Computed values

InGaZnO₄ in a low-density amorphous state at 5.53 g/cm³, In atom (bonded to 5 O; 3.36 Å from the defect) at interstitial H (charge -1; as a hydroxyl; nearest metals Zn at 2.4 Å, Zn at 2.6 Å, In at 2.8 Å, Zn at 3.2 Å and In at 3.3 Å) by LAK on r²SCAN geometries (remark: such values missed their lab check, which had only other elements; a learned potential made the glass; metals trap two of the electrons, and in HSE06 such forms are almost never as stable as charge +1) => nuclear quadrupole interaction constant C_Q(¹¹⁵In) 357 MHz
amorphous In-Ga-Zn oxide (In:Ga:Zn = 1:2:1), In atom (bonded to 5 O; 3.83 Å from the defect) at an O vacancy holding one H (charge +1; as H on metal; the missing O was bonded to 1 In and 2 Ga; nearest metals Ga at 1.8 Å, In at 1.9 Å, Ga at 2.2 Å, Ga at 3.6 Å and Ga at 3.7 Å) by HSE06 on r²SCAN geometries (remark: such values missed their lab check, which had only other elements; a learned potential made the glass; includes a lasting rearrangement of the glass) => nuclear quadrupole interaction constant C_Q(¹¹⁵In) -188 MHz